Within HSE06, CdAs2 (cadmium diarsenide) (I4_122, No. 98) (+1.6% axial strain along [001] at fixed cross-section) (remark: without LO-TO splitting) is found to have an ω_max(Γ) of 262 1/cm.
Within PBEsol, Sn3Cd3S4Se2 (P3m1, No. 156) (in the unit cell of Pb3Sn3S4Se2) (remark: doubtful: the cells may differ in a second way, such as a distortion that only some of them made, so their differences needn't come from the stated change; without LO-TO splitting) is found to have an ω_max(Γ) of 209 1/cm.
Zn2HgMgS4 (R3m, No. 160) (+2.4% (0001) biaxial strain, out-of-plane dimension fixed) was studied in PBEsol (remark: without LO-TO splitting), where its ω_max(Γ) equals 354 1/cm.
Within rVV10, Zr3STe5 (P3m1, No. 156) (remark: without LO-TO splitting) is found to have an ω_max(Γ) of 261 1/cm.